Computed values

Crystal; Space group; Case; Theory; Remark; Result
Hf5NbRh4; P4/mmm; (110) surface, 7.0 Å film; PBEsol; -; specific surface energy 1.96 J m-2
Hf2ZrN2O3; Amm2; -; HSE06; -; theoretical VBM–CBM gap 4.33 eV
Cu5AlP; P4/mmm; -; r2SCAN+SOC; -; density of electronic states g(E) within roughly 0.4 eV on either side of the Fermi level 0.292 states/eV per atom
Ba4SbTe2Br; I4/mmm; (100) face, 13.8 Å thick layer; PBEsol; -; specific surface energy 0.30 J m-2
La2Au2Al; P4/mbm; -; SevenNet-l3i5 (machine-learned potential); doubtful: it relaxed to a cell whose proportions differ from the given one's by over 8%; E_f -0.72 eV/atom
L12-ordered Au3Cu; -; Cr on the Au site, dopant: Cr, 8.33%; PBEsol; -; "density of electronic states g(E) within roughly 0.4 eV on either side of the Fermi level 0.327 states/eV per atom; near-EF spin polarization 8.61 %; net magnetic moment of the simulation cell (spin only) 4.185 μ_B; maximum spin magnetic moment on a single atom 3.542 μ_B"
Al2In2AsSb3; C2; -; r2SCAN; -; "harmonic mean of the directional hole effective masses 0.132 m₀; arithmetic mean of the Voigt and Reuss shear moduli 29.20 GPa; VRH-averaged elastic modulus E 74.08 GPa; mixing enthalpy with respect to I-42m In4AsSb3 and I-42m Al4AsSb3 0.348 meV per atom; Voigt-Reuss-Hill Poisson ratio ν_VRH 0.268; empirical Vickers hardness estimate 4.410 GPa"
LaNiO6I; P312; (11-20) face, 7.8 Å thick layer; CHGNet 0.3.0+D3(BJ) (machine-learned potential); -; specific surface energy 1.14 J m-2
Ta2Co3Si; P63/mmc; (10-10) face, 12.5 Å thick layer; HSE06; -; theoretical VBM–CBM gap 0.00 eV
Co3PdNi4; R3m; Cu on the Ni site (site 2 of 4), dopant: Cu, 25%; PBEsol; -; "a-axis length 2.517 Å; unit cell dimension c 48.76 Å; average of the 12 shortest interatomic distances from the doping site 2.507 Å; lattice volume change on a per-atom basis 0.972 %"
NaCa3Ta4N8; R-3m; -; r2SCAN; -; E_f -1.38 eV/atom
Ca3STe2; P63/mmc; (10-10) face, 7.3 Å thick layer; optPBE-vdW; doubtful: it includes the strain energy of another functional's geometry; specific surface energy 0.88 J m-2
SnGe7; P-4m2; neutral Ge vacancy (site 2 of 4), 32-atom cell, Ge-rich; r2SCAN+rVV10; doubtful: it includes the strain energy of another functional's geometry; defect formation energy 2.05 eV
Ru6CoAg; P4/mmm; Zn on the Ag site, substitution level 1/4; r2SCAN; -; ΔE_sub -1.39 eV
Hf5TiRh4; P4/mmm; -; r2SCAN; -; density of electronic states g(E) within roughly 0.2 eV on either side of the Fermi level 0.771 states/eV per atom
HfZrCSb; P-3m1; neutral vacant Hf site, 32-atom supercell, elemental reference states; r2SCAN; -; defect formation energy 3.63 eV
LiLuS2; R-3m; P on the S site, substitution level 1/14; HSE12s; -; "theoretical largest energy gap near the Fermi level 1.382 eV; theoretical highest occupied to lowest unoccupied eigenvalue gap 0.902 eV; net magnetic moment of the simulation cell (spin only) 1 μ_B; maximum spin magnetic moment on a single atom 0.542 μ_B"
CsIBrF; I4/mmm; -; PET-MAD-S 1.6 (machine-learned potential); -; E_f -1.62 eV/atom
ZrCuGa; Pnma; (100) face, 12.9 Å thick layer; HISS; -; vacuum work function 4.68 eV
Na2AlBS4; C2; -; PBEsol; -; volume 19.2 Å³/atom
Zr2NiGe2; C2/m; Fe substituting for Ni, 1 in 6; r2SCAN; -; ΔE_sub 1.19 eV
Ag2ClBr; Fmm2; -; HSE06; -; E_f -0.56 eV/atom
Gd2Ni12As7; P-6; Ba on the Gd site (18-fold site), substitution level 1/4; PBEsol; -; ΔE_sub 2.13 eV
Hf2TiNbSi8; C222; Sc on the Hf site, substitution level 1/8; AM05; -; density of electronic states g(E) within roughly 0.4 eV on either side of the Fermi level 0.291 states/eV per atom
In3GaP2Sb2; Pm; neutral vacant P site (next to 2 Ga and 2 In), calculated in a cell of 32 atoms; HSE06; -; density of electronic states g(E) within roughly 0.4 eV on either side of the Fermi level 0.132 states/eV per atom
Sr2Ir3PtGa4; P-4m2; -; r2SCAN+SOC; -; density of electronic states g(E) within roughly 0.4 eV on either side of the Fermi level 0.367 states/eV per atom
Mn3B2; P4/mbm; (101) face, 6.4 Å thick layer; HISS; doubtful; vacuum work function 4.10 eV
Nb5Te4; I4/m; Cd on the Nb site (12-fold site), substitution level 1/15; PBEsol; -; density of electronic states g(E) within roughly 0.4 eV on either side of the Fermi level 0.682 states/eV per atom
MnFe2PtCo2; P2/m; -; PBEsol; -; net spin moment 2.16 μB/atom
InSbTe2; R3m; Bi on the Te site (site 1 of 2), substitution level 1/14; MS1; -; theoretical highest occupied to lowest unoccupied eigenvalue gap 0.000 eV
Y3Sc2; C2/c; (001) face, 4.1 Å thick layer; HSE06; -; density of electronic states g(E) within roughly 0.2 eV on either side of the Fermi level 1.096 states/eV per atom
HgTeCl; P-1; ultrathin sheet, 3 layers thick; rVV10; -; energy of cleavage 0.46 J m-2